a-In-Ga-O (cation ratio In:Ga = 1:2), O atom (bonded to 2 In and 1 Ga; to 1 In and 2 Ga without the defect; 2.57 Å from the defect) at an O vacancy holding one H (charge -1; as H on metal; the missing O was bonded to 3 Ga; nearest metals Ga at 1.9 Å, Ga at 2.2 Å, Ga at 2.5 Å, Ga at 2.5 Å and Ga at 2.9 Å) by DFT-r2SCAN (remark: such values missed their lab check; a learned potential made the glass; metals trap two of the electrons, and in HSE06 such forms are almost never as stable as charge +1; includes a lasting rearrangement of the glass; the sign means little, as η is near 1) => quadrupole coupling C_Q of ¹⁷O 3.45 MHz, field-gradient asymmetry η 0.95
amorphous In-Ga oxide (In:Ga = 1:1), O atom (bonded to 2 Ga; 2.33 Å from the defect) at an O vacancy with one H 2.5 Å away (charge -1; as H on metal; the missing O was bonded to 3 In; the metals nearest to the vacant site are In at 1.6 Å, In at 1.9 Å, In at 2.2 Å, Ga at 3.2 Å and In at 3.5 Å) by LAK on r²SCAN geometries (remark: such values missed their lab check; a learned potential made the glass; metals trap two of the electrons, and in HSE06 such forms are almost never as stable as charge +1) => quadrupole coupling C_Q of ¹⁷O -5.66 MHz
a-In-Ga-O (cation ratio In:Ga = 2:1), O atom (bonded to 3 In and 1 Ga at 1.95 to 2.43 Å), pristine, quenched model 5 by LAK on r²SCAN geometries (remark: such values missed their lab check; a learned potential made the glass; the sign means little, as η is near 1) => quadrupole coupling C_Q of ¹⁷O -1.92 MHz
amorphous phase of In-Ga-Zn-O with 2:3:1 cation stoichiometry, O atom (bonded to 2 Ga and 1 Zn at 1.85 to 2.01 Å), pristine, quenched model 5 by LAK on r²SCAN geometries (remark: such values missed their lab check; a learned potential made the glass) => quadrupole coupling C_Q of ¹⁷O 5.64 MHz
a-Ga-Zn-O (cation ratio Ga:Zn = 5:1), O atom (bonded to 2 Ga and 1 Zn; 3.47 Å from the defect) at an O vacancy (charge 0; the missing O was bonded to 3 Ga; nearest metals Ga at 1.6 Å, Ga at 1.7 Å, Ga at 2.3 Å, Ga at 3.2 Å and Ga at 3.3 Å) by DFT-r2SCAN (remark: such values missed their lab check; a learned potential made the glass; includes a lasting rearrangement of the glass; the sign means little, as η is near 1) => quadrupole coupling C_Q of ¹⁷O -4.26 MHz, field-gradient asymmetry η 0.95
a-In-Zn-O (cation ratio In:Zn = 5:1), O atom (bonded to 3 In and 1 Zn at 2.05 to 2.23 Å) (the higher in coupling of 2 such), pristine, quenched model 7 by LAK on r²SCAN geometries (remark: such values missed their lab check; a learned potential made the glass) => quadrupole coupling C_Q of ¹⁷O -1.63 MHz
amorphous In2O3, O atom (bonded to 4 In; to 3 In without the defect; 3.74 Å from the defect) at interstitial H (charge +1; as a hydroxyl; nearest metals In at 2.4 Å, In at 2.6 Å, In at 2.7 Å, In at 2.9 Å and In at 3.0 Å) by DFT-r2SCAN (remark: such values missed their lab check; a learned potential made the glass) => quadrupole coupling C_Q of ¹⁷O -3.81 MHz, field-gradient asymmetry η 0.71
amorphous phase of In-Ga-Zn-O with 1:4:1 cation stoichiometry, O atom (bonded to 3 Ga and 1 Zn at 1.85 to 2.20 Å), pristine, quenched model 5 by r²SCAN with semicore states (remark: such values missed their lab check; a learned potential made the glass) => quadrupole coupling C_Q of ¹⁷O 3.94 MHz